First-principles data

CaGe3Pt4Sr2 (P-4m2, #115)
functional: r²SCAN
daylight transmission at 10 nm thickness: 45 %

AuCuSb2 (Amm2, #38)
functional: r²SCAN
daylight transmission at 10 nm thickness: 28 %

Mn2O2Se (I4/mmm, #139)
functional: r²SCAN
daylight transmission at 10 nm thickness: 58 %